{"formula": "LaAlO3", "sg": "C2/c", "case": "(001) surface, 11.3 Å film", "xc": "PBEsol", "conduction band minimum below the vacuum level [eV]": 1.5}
{"formula": "SrTiO3", "sg": "R-3", "case": "(10-11) surface, 8.9 Å film", "xc": "HSE06", "conduction band minimum below the vacuum level [eV]": 0.9, "experimental value": "SrTiO3 (Pm-3m): electron affinity 3.9 eV"}